DFT results

HSE gives a •N≡Si2Ga dangling bond with the N replaced by O, near the interface of Si<sub>3</sub>N<sub>4</sub> on polar-face Al<sub>0.25</sub>Ga<sub>0.75</sub>N (Al<sub>0.25</sub>Ga<sub>0.75</sub>N(0001) metal face/a-Si<sub>3</sub>N<sub>4</sub> interface 1, 1.4 Å into the Si<sub>3</sub>N<sub>4</sub>) (remark: one site in one model; a metastable level; the defect moves or rebonds away from this site; the carrier is trapped on other atoms nearby; this method missed its lab check) an ε(+1/0) − E<sub>VBM</sub>, Al<sub>0.25</sub>Ga<sub>0.75</sub>N of 1.03 eV.
r²SCAN gives N vacancy close to the Al<sub>0.25</sub>Ga<sub>0.75</sub>N(0001)/Al<sub>2</sub>O<sub>3</sub> interface (1.5 Å into Al<sub>0.25</sub>Ga<sub>0.75</sub>N from interface 1, Ga face (0001) of Al<sub>0.25</sub>Ga<sub>0.75</sub>N against Al<sub>2</sub>O<sub>3</sub>, site bonded to 1 Al + 3 Ga) (remark: one site in one model; a metastable level in HSE06; the defect moves or rebonds away from this site; a lower state of another sort isn't counted; not converged with the cell's size; the same calculation in HSE06 missed its lab check) an ε(+3/+2) − E<sub>VBM</sub>, Al<sub>0.25</sub>Ga<sub>0.75</sub>N of 1.00 eV.
TASK predicts that an N vacancy near the interface of SiO<sub>2</sub> on polar Al<sub>0.25</sub>Ga<sub>0.75</sub>N surfaces (5.8 Å into the Al<sub>0.25</sub>Ga<sub>0.75</sub>N from interface 2 (N-face (000-1) Al<sub>0.25</sub>Ga<sub>0.75</sub>N against SiO<sub>2</sub>), site bonded to 2 Al + 2 Ga) (remark: one site in one model; a metastable level in HSE06; includes a wider rearrangement of the stack; the same calculation in HSE06 missed its lab check) has an ε(+2/+1) − E<sub>VBM</sub>, Al<sub>0.25</sub>Ga<sub>0.75</sub>N of 0.21 eV.